First-principles data

one-shot HSE06 on r2SCAN+rVV10 orbitals and geometries predicts that a free-standing HfO2 slab (parent phase: polar orthorhombic Pca21, orientation: (101), cation layers: 8) (polar axis c, with 2 × (OH⁻ added on the positive face and H⁺ added on the negative face) per 36 Å² cell) (remark: this method missed its lab check; sensitive to the arrangement of H; the k-mesh can miss a band edge) has an ionisation energy (from the bulk band edge, polarization's positive face) of 6.14 eV and an ionisation energy (from the bulk band edge, polarization's negative face) of 6.14 eV.
one-shot HSE06 on r2SCAN+rVV10 orbitals and geometries predicts that a free-standing Hf0.5Zr0.5O2 slab (parent phase: polar orthorhombic Pca21, orientation: (010), cation layers: 5) (polar axis c, Hf and Zr in alternate planes, bare) (remark: this method missed its lab check; the k-mesh can miss a band edge) has an ionisation energy (from the bulk band edge, face with the higher vacuum level) of 8.81 eV and an ionisation energy (from the bulk band edge, face with the lower vacuum level) of 8.50 eV.